Calculated properties

formula  symmetry  case  method  remark  net magnetic moment μ [μ_B/atom]
CoReRhSi  F-43m, #216  in the unit cell of MnRhCoSi  DFT (LDA)  -  0.27
MnPtZr  P4/nmm, #129  -  DFT-r2SCAN  not the ground state  1.52